{"formula": "Y3ZnAlIn", "sg": "I4/mmm", "xc": "PET-OMat-S (machine-learned potential)", "formation enthalpy [eV/atom]": -0.4}